DFT results

tetragonal La₇GaBi₂N₂ (space group I4/mmm) by r2SCAN+rVV10 → lanthanum 5d density of states at the Fermi energy per eV per lanthanum atom 0.85, lanthanum 4f density of states at the Fermi energy per eV per lanthanum atom 0.11, gallium 4s density of states at the Fermi energy per eV per gallium atom 0.006, gallium 4p density of states at the Fermi energy per eV per gallium atom 0.35, bismuth 6s density of states at the Fermi energy per eV per bismuth atom 0.007, bismuth 6p density of states at the Fermi energy per eV per bismuth atom 0.14